DFT results

Zn2PdCl6 in C2/c
functional: r2SCAN+rVV10
electron effective mass: 5.60 electron masses